Simulation summary

Calculations on InAlP2 (space group P-4m2) with 12.5% of the Al atoms replaced by Be (1.4×10²¹ cm⁻³) (ordered alloy, periodic array of neutral dopants, at the undoped r2SCAN lattice, no spin-orbit coupling) with HSE06 on r2SCAN geometries (remark: not checked against measurements) yield an energy of the conduction valley at 0.21 of the way from Γ to Z relative to the band edge in the undoped host of 0.135 eV, a change in the conduction valley energy at 0.21 of the Γ→Z path relative to the band edge due to doping of -0.023 eV, a R-valley energy referenced to the CBM in the undoped host of 0.323 eV and a change upon doping in the energy offset of the R conduction valley from the CBM of -0.065 eV.
Calculations on InAlP2 (P-4m2) with Si on 6.25% of the P sites (1.4×10²¹ cm⁻³) (ordered alloy, periodic array of neutral dopants, at the undoped r2SCAN lattice, no spin-orbit coupling) with HSE06 on r2SCAN geometries (remark: not checked against measurements; its carriers are neither clearly free nor bound) yield an energy of the conduction valley at 0.21 of the way from Γ to Z relative to the band edge in the undoped host of 0.135 eV, a change in the conduction valley energy at 0.21 of the Γ→Z path relative to the band edge due to doping of 0.016 eV, a R-valley energy referenced to the CBM in the undoped host of 0.323 eV and a change upon doping in the energy offset of the R conduction valley from the CBM of 0.014 eV.